crystal; case; functional; remark; core-level O 1s binding-energy shift (relative to its element's mean in the defect-free film) [eV]
amorphous InGaZnO4 quenched at 270 K/ps; "O atom (of a hydroxyl; neighbours Zn at 2.09 Å (which has 4 O), In at 2.18 Å (5 O), In at 2.23 Å (5 O); H at 1.027 Å; 1.03 Å from the defect) at interstitial H (charge +1; as a hydroxyl; nearest metals In at 2.4 Å, In at 2.6 Å, Zn at 2.8 Å, Zn at 2.8 Å and Ga at 2.8 Å)"; LAK ΔSCF on r2SCAN geometries; "a learned potential made the glass; without the cell's charged background, about 0.2 eV higher per unit of positive charge"; 1.37